compound & symmetry & system & method & remark & result \\
\hline
ordered InTe$_{0.5}$Se$_{0.25}$S$_{0.25}$ & Fmm2, No. 42 & +2% biaxial strain in the (010) plane, other dimensions held & LDA & - & energy relative to the unstrained cell 5.386 meV/atom; mean in-plane stress, positive in tension 1.484 GPa \\
Co3 Ir1 & P-6m2, No. 187 & -2% biaxial strain in the (0001) plane & PET-OMat-S (machine-learned potential) & - & energy relative to the unstrained cell 14.63 meV/atom; mean in-plane stress, positive in tension -10.17 GPa \\
cristobalite-type BAsO$_4$ & I-4, No. 82 & +0.75% biaxial strain in the (110) plane & PET-OMat-S (machine-learned potential) & - & energy relative to the unstrained cell 0.511 meV/atom; mean in-plane stress, positive in tension 0.899 GPa \\
La1 Na1 O12 Sr2 Ti4 & P-42m, No. 111 & +1.6% biaxial strain in the (001) plane, other dimensions held & PET-OMat-S (machine-learned potential) & - & energy relative to the unstrained cell 6.918 meV/atom; mean in-plane stress, positive in tension 5.556 GPa \\
Ga1 N2 Y1 & P3m1, No. 156 & +2.4% biaxial strain in the (0001) plane, other dimensions held & PBEsol & - & energy relative to the unstrained cell 13.88 meV/atom; mean in-plane stress, positive in tension 6.030 GPa \\
bcc Fe & - & +3% biaxial strain in the (111) plane & PBEsol & doubtful & energy relative to the unstrained cell 23.66 meV/atom \\
Ga1 Se1 & - & sheet, +0.8% uniaxial strain along a shortest lattice vector & PET-MAD-S 1.6+D3(BJ) (machine-learned potential) & - & energy relative to the unstrained cell 0.453 meV/atom; uniaxial stress, positive in tension 0.586 N/m \\
otavite (CdCO3) & R-3c & -2.4% biaxial strain in the (10-10) plane & PET-OMat-S (machine-learned potential) & - & energy relative to the unstrained cell 5.440 meV/atom; mean in-plane stress, positive in tension -3.026 GPa \\